Computed values

DFT (r2SCAN) run on Cu2 Ge1 Hg1 Se2 Te2 [C2], Cl incorporated on the Te sublattice, 1 out of 8 finished: a = 12.96 Å, b = 5.980 Å, length of lattice vector c = 5.901 Å, doped-site bond distance d_avg, averaged over the 4 nearest neighbours = 2.691 Å, change in average atomic volume = -0.502 %
hybrid DFT (HSE06) run on N2 Zr3(112̄0) slab [R3m], 9.6 Å thick film finished: electronic DOS in a window of about ±0.2 eV centered on the Fermi energy = 0.452 states/eV per atom
AM05 run on Pb2STe [P1], Se substituting for S (site 2 of 3), 1 in 6 (remark: doubtful: it includes the strain energy of another functional's geometry) finished: ΔE_sub = -0.14 eV
DFT (LDA) run on Au1 Cu1 Mg3 Y2 [Amm2] finished: atomic volume = 21.9 Å^3/atom
DFT (r2SCAN) run on Rh2Ge [Pnma], (100) surface, 5.4 Å film finished: surface energy = 1.82 J/m^2
HSE06+D3 run on Mg2SbAsSe6 [R3] finished: volumetric mass density = 4.564 g/cc, mean nearest-neighbour (NN) spacing = 2.463 Å, a = 6.573 Å, length of lattice vector c = 20.98 Å, average distance from Sb to its 4 nearest neighbors = 2.488 Å, average distance from As to its 4 nearest neighbors = 2.379 Å
DFT (r2SCAN) run on In1 Mg1 Zn2 [P1̄] finished: atomic volume = 18.9 Å^3/atom
DFT (r2SCAN) run on Mg4 Pt2 Y1 [P4₂/mnm], neutral Mg on the Y site, 28 atoms per supercell finished: electronic DOS in a window of about ±0.4 eV centered on the Fermi energy = 0.439 states/eV per atom
r²SCAN+D3(BJ) run on Au4 Sc5 Zr1 [P4/mmm] finished: formation energy = -0.71 eV/atom
DFT (r2SCAN) run on Ba4ZnCdAs2Sb2 [Cm] finished: optical transition energy (median) = 3.182 eV
hybrid DFT (HSE06) run on Co1 Cs3 H6(110) slab [Fm3̄m], 9.3 Å thick film finished: calculated Eg^dir = 2.624 eV
DFT (r2SCAN) run on FePt2Ni [I-4m2], (100) surface, 5.6 Å film finished: magnetic moment per atom = 1.25 μB per atom
SCAN0 run on ordered Ga₀.₅Al₀.₅Te₀.₂₅Se₀.₇₅ [P3m1], neutral missing Se atom (site 2 of 6), 48 atoms per supercell finished: calculated maximum gap around the Fermi energy = 1.540 eV, calculated E_gap (HOMO-LUMO) = 1.540 eV
DFT-PBEsol run on zinc-blende MgSe, Er incorporated on the Mg sublattice, 1 out of 27 finished: a = 5.963 Å, doped-site bond distance d_avg, averaged over the 4 nearest neighbours = 2.757 Å, change in average atomic volume = 1.284 %
hybrid DFT (HSE06) run on Al1 Ca1 Ir2 Nb1 [F222] finished: calculated band-gap energy = 0.00 eV
PET-OMAD-S (machine-learned potential) run on ordered ScTe₂.₅S₀.₅ [Cm] (remark: doubtful: it includes the strain energy of another functional's geometry) finished: ΔH_mix relative to ScTe₃ (Cmcm) and ScS₃ (Cmcm) = 35.99 meV/atom